Simulation summary

When a surface Si atom (bonded to 4 O, and to O of the adsorbate; 1.0 Å below the adsorbate-free surface's top heavy atom) beside intact adsorbed H2O on dehydrated amorphous SiO2 with strained, exposed Si sites and 1.4 free OH/nm² (at a coverage of 0.69/nm²) is calculated with r²SCAN ΔSCF on r²SCAN+rVV10 geometries (remark: its lab check passed, but had no case like this; one small patch, and a learned potential made the glass; the surface is metastable, as it has a lower form; at best metastable, as a reacted form is lower), the binding energy Eb of the silicon 2p3/2 level with respect to the vacuum level of the surface without adsorbates (calibrated to one measured line) is 109.48 eV, the ΔEB(Si 2p3/2) relative to the substrate line is 0.66 eV, the initial-state contribution to the substrate-referenced silicon 2p3/2 binding-energy shift is 0.68 eV and the core-hole screening contribution to the Si 2p3/2 BE shift relative to the substrate signal is -0.02 eV.